Computed values

Formula; Functional; Remark; Result
film of TiO2(112) [I4_1/amd] on MgAs4(100) [P4_12_12]; r²SCAN+rVV10; -; "separation work 0.533 J m⁻²; shortest nearest-neighbour distance across the interface 1.97 angstrom; dipole potential step across the interface 0.754 eV"
Fm-3m Pt(100) on F-43m ZnSe(100), fit 2; r²SCAN+rVV10; this method failed a lab check: work of separation; separation work 2.58 J m⁻²
film of GaN(10-10) [P6_3mc] on InS(101) [Pnnm]; r²SCAN+rVV10; -; "separation work 1.49 J m⁻²; shortest nearest-neighbour distance across the interface 2.22 angstrom; dipole potential step across the interface -0.276 eV"
P63/mmc Ti(10-10) on I4/mmm Ba3In2O6(001); r²SCAN+rVV10; this method failed a lab check: work of separation; separation work 2.91 J m⁻²